Simulation summary

Crystal; Symmetry; Case; Functional; WF [eV]
ThMgPb(110) surface; I4/mmm, No. 139; -; r2SCAN; 3.6
YZrRu₂(102) surface; P4/mmm, No. 123; -; r2SCAN+rVV10; 4.0
Sc₅Pd₂Ga₅(012) surface; Immm, No. 71; -; r2SCAN; 3.9
MoCoP₂(101̄3) surface; P6₃/mmc, No. 194; no spin; r2SCAN; 4.9